First-principles data

At the r2SCAN meta-GGA level, Rb$_{2}$PdSSe [Cmc2$_{1}$, No. 36] shows a formation energy of -1.03 eV atom⁻¹.
At the GAM level, Fe2PtPd [P4/mmm] (remark: doubtful: it includes the strain energy of another functional's geometry) shows a formation energy of -0.12 eV atom⁻¹.
At the optB86b-vdW level, Hf$_{2}$CrSi$_{2}$ [P4/mbm, No. 127] (remark: doubtful: it includes the strain energy of another functional's geometry) shows a formation energy of -0.62 eV atom⁻¹.
According to r2SCAN meta-GGA, Ta$_{3}$Al$_{2}$ [P4/mbm, No. 127] has a formation energy of -0.28 eV atom⁻¹.